Computed values

r2SCAN gives ZnN6 [C2, no. 5] a V/N of 14.1 Å^3/atom.

HSE06 gives Ga4PAs2Sb [I-4, no. 82] a calculated energy band gap of 1.19 eV.